DFT results

Within RPBE on rescaled rev-vdW-DF2 geometries, subsurface N interstitial in Ru(0001) (adsorbate density 5.2 N nm⁻² (3/cell), lowest-energy position of the weakest-bound atom for depths from 2.15 to 4.3 Å, remaining adsorbates on the surface) (remark: the same calculation in rev-vdW-DF2 missed its lab check on pure metals) is found to have an energy relative to N on the surface of 2.30 eV.